Compound & Symmetry & Case & Method & ε_zz (z normal to the (0001) plane) [%] \\
\hline
NiAs-type MgTe & P63/mmc & +1.5% biaxial strain in the (0001) plane & HSE06 & -0.819 \\
HfSn4Se10 & P-3m1 & -0.75% biaxial strain in the (0001) plane & r2SCAN+D3(BJ) & 0.555 \\